Simulation summary

compound; space group; functional; result
CoB2O4; C2/c; DFT-r2SCAN; "density ρ 4.38 g/cc; signed distance to the hull of all other phases (positive above) 49 meV/atom; cohesive energy 6.21 eV per atom"
hexagonal NbScN2; P6_3/mmc; DFT-r2SCAN; magnetization M 0.00 Bohr magnetons per atom
tetragonal Mn2AcAs2; I4/mmm; DFT-r2SCAN; V/N 21.6 Å³ per atom
BeHBO3; P21; mBJ; calculated difference between the lowest direct gap and the fundamental band gap in mBJ 0.11 eV
monoclinic Mn3CsO6; C2/m; r2SCAN+U+rVV10; magnetization M 0.00 Bohr magnetons per atom
cubic TaCs3S4; I-43m; DFT-HSE06; magnetization M 0.00 Bohr magnetons per atom
tetragonal InCuGeSe4; I-4; HSE06+D3; "calculated smallest direct gap 1.85 eV; density ρ 5.53 g/cc; signed distance to the hull of all other phases (positive above) 11 meV/atom"
monoclinic MoNbKO6; Cm; DFT-r2SCAN; V/N 14.0 Å³ per atom
Cs3HS2O8; C2/m; DFT-r2SCAN; magnetization M 0.00 Bohr magnetons per atom
orthorhombic Mo2WBC; Cmcm; DFT-r2SCAN; "density ρ 11.40 g/cc; signed distance to the hull of all other phases (positive above) 49 meV/atom; cohesive energy 6.84 eV per atom; density of states at the Fermi level 0.42 per eV per atom"
RbKGa3; I4/mmm; DFT-r2SCAN; "density ρ 3.90 g/cc; signed distance to the hull of all other phases (positive above) 6 meV/atom; cohesive energy 2.24 eV per atom"
orthorhombic MgEu; Cmcm; DFT-PBE; formation enthalpy -0.06 eV per atom
tetragonal OsSrRbO4; P4/nmm; DFT-r2SCAN; V/N 14.7 Å³ per atom
hexagonal NbOsRb2O6; P6_3mc; DFT-r2SCAN; calculated smallest direct gap 1.13 eV
hexagonal SnMn2Sb; P-6m2; DFT-r2SCAN; magnetization M 0.00 Bohr magnetons per atom
Cs2AuBi; P-3m1; DFT-HSE06; calculated energy gap 0.00 eV
orthorhombic Tl3Cs2I5Br2; Amm2; r2SCAN+rVV10; V/N 43.5 Å³ per atom
NaTiO(AsO4); Cmme; DFT-HSE06; calculated smallest direct gap 5.87 eV
CaZn2; Imma; DFT-r2SCAN; "density ρ 4.59 g/cc; cohesive energy 1.99 eV per atom; density of states at the Fermi level 0.465 per eV per atom"
orthorhombic lanthanum tungsten nitride (LaWN3); Pna2_1; DFT-r2SCAN; "density ρ 9.35 g/cc; signed distance to the hull of all other phases (positive above) 6 meV/atom; cohesive energy 6.47 eV per atom"
monoclinic WNaSbO6; P2_1; DFT-r2SCAN; "density ρ 6.48 g/cc; signed distance to the hull of all other phases (positive above) 44 meV/atom; cohesive energy 5.16 eV per atom"
KGaF3; R-3m; PBE0; bandgap calculated with the PBE0 hybrid functional 5.34 eV
CuMoF6; P-1; r2SCAN+U; formation enthalpy -2.40 eV per atom
Ba4O3F2; C2/m; GW (G0W0 from r2SCAN); calculated energy gap 4.80 eV